{"compound": "Mo15 O48 Po1 Y16", "space_group": "P-1", "method": "r2SCAN+U", "net spin moment [Bohr magnetons per atom]": 0.05}
{"compound": "Ca3AuN", "space_group": "Pnma", "method": "r²SCAN", "net spin moment [Bohr magnetons per atom]": 0.00}
{"compound": "Ta2MnAl3", "space_group": "R-3m", "method": "r²SCAN", "net spin moment [Bohr magnetons per atom]": 0.00}
{"compound": "F3 Ga1 H9 N3", "space_group": "P21/c", "method": "r2SCAN+rVV10", "net spin moment [Bohr magnetons per atom]": 0.00}
{"compound": "C2 Nb1 U1", "space_group": "R-3m", "method": "r²SCAN", "net spin moment [Bohr magnetons per atom]": 0.00}
{"compound": "Au8 Ca1 Cs4 Na3", "space_group": "Pm", "method": "r²SCAN", "net spin moment [Bohr magnetons per atom]": 0.00}
{"compound": "La3RhSe2", "space_group": "I4/mmm", "method": "r²SCAN", "net spin moment [Bohr magnetons per atom]": 0.00}
{"compound": "Y3Pt4Si4", "space_group": "Immm", "method": "r²SCAN", "net spin moment [Bohr magnetons per atom]": 0.00}
{"compound": "Mo1 Ta2", "space_group": "I4/mmm", "method": "r2SCAN+rVV10", "net spin moment [Bohr magnetons per atom]": 0.00}
{"compound": "ilmenite-type ZnSiO3", "space_group": "R-3", "method": "HSE", "net spin moment [Bohr magnetons per atom]": 0.00}
{"compound": "stibiocolumbite (NbSbO4)", "method": "r²SCAN", "net spin moment [Bohr magnetons per atom]": 0.00}
{"compound": "CrVO4-type indium phosphate", "method": "HSE", "net spin moment [Bohr magnetons per atom]": 0.00}
{"compound": "Hg7 S16 Sr8 Zn1", "space_group": "P-1", "method": "HSEsol", "net spin moment [Bohr magnetons per atom]": 0.00}
{"compound": "langbeinite-type Cs2Mg2W3O12", "method": "HSE", "net spin moment [Bohr magnetons per atom]": 0.00}
{"compound": "TaFe2B2", "space_group": "Cmmm", "method": "r2SCAN+rVV10", "net spin moment [Bohr magnetons per atom]": 0.00}
{"compound": "Ag3 K1 Te4 Ti1", "space_group": "P-43m", "method": "r2SCAN+rVV10", "net spin moment [Bohr magnetons per atom]": 0.00}
{"compound": "Ca1 Na2 S4 Sn1", "space_group": "I-4", "method": "r²SCAN", "net spin moment [Bohr magnetons per atom]": 0.00}
{"compound": "CaNb2O6", "space_group": "Fm-3m", "method": "r2SCAN+rVV10", "net spin moment [Bohr magnetons per atom]": 0.00}
{"compound": "CaZrO3 (calcium zirconate)", "space_group": "Cmcm", "method": "r²SCAN", "net spin moment [Bohr magnetons per atom]": 0.00}
{"compound": "O5 Pb3 Ti1", "space_group": "P21/m", "method": "HSE", "net spin moment [Bohr magnetons per atom]": 0.00}
{"compound": "Au1 Si31", "space_group": "Cm", "method": "r²SCAN", "net spin moment [Bohr magnetons per atom]": 0.00}
{"compound": "Ga1 Li2 Pd1", "space_group": "F-43m", "method": "r²SCAN", "net spin moment [Bohr magnetons per atom]": 0.00}
{"compound": "Au2 Sc7 Te2", "space_group": "Imm2", "method": "r²SCAN", "remark": "the magnetic order is undecided", "net spin moment [Bohr magnetons per atom]": 0.12}
{"compound": "Ir1 Mo24 Si7", "space_group": "Im-3", "method": "r²SCAN", "net spin moment [Bohr magnetons per atom]": 0.00}
{"compound": "B2 Ru5 Si1 Zr2", "space_group": "P4/mbm", "method": "r²SCAN", "net spin moment [Bohr magnetons per atom]": 0.00}
{"compound": "In3 N2 Y7", "space_group": "I4/mmm", "method": "r2SCAN+rVV10", "net spin moment [Bohr magnetons per atom]": 0.00}
{"compound": "Fe2 O6 W1", "space_group": "P42/mnm", "method": "r²SCAN", "net spin moment [Bohr magnetons per atom]": 0.00}
{"compound": "La17 O36 Re1 Sn6", "space_group": "P1", "method": "r²SCAN", "remark": "the magnetic order is undecided", "net spin moment [Bohr magnetons per atom]": 0.03}
{"compound": "Br3 Gd1 I3 Li3", "space_group": "Cm", "method": "r2SCAN+rVV10", "remark": "the magnetic order is undecided", "net spin moment [Bohr magnetons per atom]": 0.70}
{"compound": "Ni7Cu2", "space_group": "P-31m", "method": "r²SCAN", "net spin moment [Bohr magnetons per atom]": 0.50}
{"compound": "In4Se3 (tetraindium triselenide)", "space_group": "Pnnm", "method": "r2SCAN+rVV10", "net spin moment [Bohr magnetons per atom]": 0.00}
{"compound": "skutterudite CeRu4Sb12", "method": "r²SCAN", "net spin moment [Bohr magnetons per atom]": 0.00}